Mo(110) with a (2×1) array of threefold-coordinated O adatoms at a coverage of 0.5 ML, full inhibitor layer of aniline (bound by aniline → C6H6N* + ½ H2), 1.82 nm² slab cell, inhibitor loading 3.9 molecules/nm² | r2SCAN+rVV10 | average length of the N–Mo bonds anchoring the molecules to the surface: 2.18 Å | mean net Bader charge of the largest adsorbed fragment per molecule: -0.45 e | change in the surface-normal dipole moment per cell compared with the uninhibited surface, positive if its positive end is on the vacuum side: 1.23 e Å